With PET-OMAD-S (machine-learned potential), we obtain for MgLu3O (Pm-3m) a frequency of the lowest Γ-point optical mode (negative values denote imaginary frequencies) of 92.44 1/cm.